Computed values

We ran PET-OMAD-S (machine-learned potential) on the IrHfGe (100) surface (Pnma) (9.7 Å thick) and found that its γ_surf is 2.01 J/m2.
We ran PET-MAD-S 1.6 (machine-learned potential) on the SnPd₂Ca (100) surface (Pmmn) (11.4 Å thick) and found that its γ_surf is 1.06 J/m2.
We ran MS-B86bl on the Al₃Ir (001) surface (Cmcm) (8.4 Å thick) (remark: doubtful: it includes the strain energy of another functional's geometry) and found that its γ_surf is 1.93 J/m2.
We ran PET-MAD-S 1.6 (machine-learned potential) on the CuBaSi (001) surface (P2₁3) (9.8 Å thick) and found that its γ_surf is 0.80 J/m2.
We ran r2SCAN meta-GGA on the Ga₂Co₃Ge₂ (100) surface (Immm) (5.8 Å thick) and found that its γ_surf is 1.34 J/m2.
We ran DFT (PBEsol) on the Ir₂TaMg (110) surface (P4/mmm) (4.2 Å thick) and found that its γ_surf is 2.21 J/m2.
When the (100) surface of Ta3Mo (Pmma) (11.5 Å film) is calculated with r²SCAN+SOC (remark: doubtful: it includes the strain energy of another functional's geometry), the γ_surf is 2.73 J/m2.
We ran rigid-ion Morse (force field) on the (010) surface of GdScO₃ (gadolinium scandate) (P2₁/m) (7.7 Å thick) and found that its γ_surf is 1.17 J/m2.
When the (11-20) surface of LaSnSbO6 (P312) (10.7 Å film) is calculated with vdW-DF3-opt2 (remark: doubtful: it includes the strain energy of another functional's geometry), the γ_surf is 1.37 J/m2.
When the YLa₂Mg (100) surface (C2/m) (7.8 Å thick) is calculated with DFT (PBEsol), the γ_surf is 0.90 J/m2.
When the InAg₂Y (110) surface (Fm3̄m) (7.3 Å thick) is calculated with r2SCAN meta-GGA, the γ_surf is 1.11 J/m2.
When the ordered GaP₀.₂As₀.₆Sb₀.₂ (010) surface (Cm) (8.1 Å thick) is calculated with PET-OMAD-S+D3(BJ) (machine-learned potential), the γ_surf is 0.91 J/m2.